Calculated properties

When CrTi₂NbN₄ (space group R3m) is calculated with DFT (r2SCAN), the net moment is 0.3 μB per atom.
We ran OFR2 on MgSc₂Ir (space group P4/mmm) (+1% (110) biaxial strain) and found that its density of states within about 0.2 eV of the Fermi level is 0.570 states/eV per atom, its mean Fermi velocity is 4.096 10⁵ m/s, its energy relative to the unstrained cell is 1.055 meV/atom and its mean in-plane stress, positive in tension is 1.017 GPa.
We ran PET-MAD-S 1.6 (machine-learned potential) on MgBeZn₄S₆ (space group Cm) and found that its shear modulus (Hill average) is 34.08 GPa, its Young's modulus (Hill average) is 88.73 GPa, its Poisson's ratio (Hill average) is 0.302, its longitudinal speed of sound in a polycrystal is 5.840 km/s, its transverse speed of sound in a polycrystal is 3.111 km/s and its elastic Debye temperature is 386.8 K.
We ran rev-vdW-DF2 on HfPtS₄ (space group P1) (remark: doubtful) and found that its hole mass (harmonic mean over directions) is 1.008 m_e.
We ran MACE-MPA-0 (machine-learned potential) on NbAg2 (space group P6/mmm) and found that its energy of formation is 0.3 eV per atom.
When ZrCoGa₂ (space group Cmcm) is calculated with DFT (PBEsol) (remark: without LO-TO splitting), the top optical phonon is 274 cm⁻¹.
We ran r²SCAN+D3(BJ) on Pt2Re2Se5Te3 (space group P3m1) (remark: doubtful) and found that its largest spin moment on one atom is 0.787 μB.
When Ti₆Ga₂P (space group P-62m) is calculated with rSCAN, the density of states within about 0.2 eV of the Fermi level is 0.775 states/eV per atom.
When Nb₆Si₂BC (space group C2/m) is calculated with PET-OMat-S (machine-learned potential), the lowest optical phonon at the zone centre (negative if imaginary) is 134.9 cm⁻¹.
When Cd₂Mn₂SSe₃ (space group P1) (ε_[001] = +1.2%, uniaxial) is calculated with CAM-B3LYP, the net moment is 0.0 μB per atom.
We ran r²SCAN0 on B₄NP₂As (space group P3m1) (under 5 GPa) and found that its volume is 10 Å³ per atom.
When HfPt₄Se₇Te₃ (space group P3m1) is calculated with rev-vdW-DF2, the density of states within about 0.4 eV of the Fermi level is 0.313 states/eV per atom.
We ran DFT (r2SCAN) on Sr₃MgO (space group Pm-3m) and found that its density of states within about 0.2 eV of the Fermi level is 0.705 states/eV per atom.
We ran PET-OMat-S (machine-learned potential) on TaAu₃Ni (space group C2/c) (remark: without LO-TO splitting) and found that its top optical phonon is 177 cm⁻¹.
When Y₂Pt₄InGa (space group P-3m1) is calculated with PET-OMat-S (machine-learned potential), the lowest optical phonon at the zone centre (negative if imaginary) is 54.97 cm⁻¹.
When Cd₅Al₂ (space group C2/c) is calculated with DFT (PBEsol), the energy of formation is 0.1 eV per atom.